Simulation summary

bare amorphous Al2O3 substrate, surface Al atom (bonded to 5 O, and to F of the adsorbate; 0.9 Å below the adsorbate-free surface's top heavy atom) beside intact adsorbed WF6, adsorption density 0.90 nm⁻²
functional: r2SCAN ΔSCF on r2SCAN+rVV10 geometries
remark: its lab check passed, but had no case like this; one small patch, and a learned potential made the glass; partly dissociated, with a bond stretched by over 18%; its calibration, in a metal, may not carry over; at best metastable, as a reacted form is lower
core-level Al 2p3/2 binding energy (from the vacuum level of the adsorbate-free surface, calibrated to one measured line): 80.35 eV